isolated slab with 6 metal-atom layers built from bulk P42/nmc ZrO2 in the (110) orientation, indexed in a 3.6 × 3.6 × 5.2 Å basis, double-sided H2O adsorption, 4 per side per 26 Å² cell / HSE06 on r2SCAN+rVV10 geometries (remark: not checked against measurements) / energy with respect to the bulk monoclinic (P21/c) phase and isolated H2O at 0 K: -116.4 meV per cation / parent-crystal ΔE vs. bulk monoclinic (P21/c): 95.3 meV per cation